| compound | system | method | remark | quadrupole coupling C_Q of ⁶⁷Zn [MHz] |
|---|---|---|---|---|
| a-InGaZnO4 obtained at a quenching rate of 3 K ps⁻¹ | Zn atom (bonded to 4 O at 1.88 to 2.22 Å), non-defective cell, melt-quench realization 2 | HSE06 on r²SCAN geometries | such values missed their lab check; a learned potential made the glass | 33.5 |